DFT results

[DD-RSH-CAM] GaAlSb2 (gallium aluminum antimonide) (space group P-4m2), Pd-for-Ga substitution (PdGa), atomically ordered alloy (remark: this charge state isn't settled): minimum Pd–Sb interatomic distance in charge state +1 = 2.56 Å, off-center distance of the Pd dopant, charge state +1 = 0.17 Å